Simulation summary

rev-vdW-DF2 gives Al(CH3CH(CH2)CH3)(acac) adsorbed on Al/Sc-terminated Al3Sc(111) (acac: acetylacetonate) a d_Al–C of the adsorbed species of 1.97 Å, a maximum C-C bond length within the adsorbate of 1.54 Å, a r_max(Al–O), adsorbate-internal bonds of 1.90 Å and a r_max(C–O), adsorbate-internal bonds of 1.49 Å.
rev-vdW-DF2 gives Al(EtCp)Cl2 adsorbed on Al/Co-terminated CoAl(110) a d_Al–C of the adsorbed species of 2.16 Å and a r_max(Al–Cl), adsorbate-internal bonds of 2.30 Å.